We ran DFT-LDA on a sheet of Sn3S4Se2 (C2/m) (1 layer) and found that its energy of cleavage is 0.21 J/m2.